Simulation summary

Within PET-OMAD-S (machine-learned potential), Ca3Al2In4 [C2/m] is found to have a compression modulus of 44 GPa.
Within rev-vdW-DF2, ScSeF [C2/m] is found to have a Voigt–Reuss–Hill shear modulus of 25.70 GPa, a Young's modulus (Voigt–Reuss–Hill average) of 68.93 GPa, a VRH Poisson's ratio of 0.341 and a harmonic mean of the directional hole effective masses of 0.735 m₀.